formula; symmetry; functional; mean electron mass [electron masses]
BaAg₂SiSe₃S; Cm, monoclinic; r2SCAN+rVV10; 0.21
K2U2MoO10; P21/c; r2SCAN meta-GGA; 27.00
Na₂PbBr₄; Cmmm, orthorhombic; r2SCAN+rVV10; 0.60
Rb₂BeGeSe₄; Fddd, orthorhombic; r2SCAN+rVV10; 1.80
K₈Sb₂Te; Immm, orthorhombic; r2SCAN+rVV10; 0.21
BaAg₂GeSeS₃; Cm, monoclinic; r2SCAN+rVV10; 0.22
KAgYBr₆; C2, monoclinic; r2SCAN+rVV10; 7.00
RbAgNpS₃; Cmcm, orthorhombic; r2SCAN+rVV10; 4.40
Mn₂FeNbO₆; R3, rhombohedral; r2SCAN+U; 32.00
NaPbIn₂Br₆; R3, rhombohedral; r2SCAN+rVV10; 3.00
Na₃FeSe₃; P2₁/c, monoclinic; r2SCAN meta-GGA; 18.00
RbKIn2Cl4; P2/m; r2SCAN+rVV10; 0.51